Calculated properties

1. hexagonal La₂O₃ in P3̄m1, Co hopping between interstitial positions, path: the lowest for long-range travel within one plane, charge 0: r2SCAN meta-GGA (remark: not checked against measurements) migration barrier 0.61 eV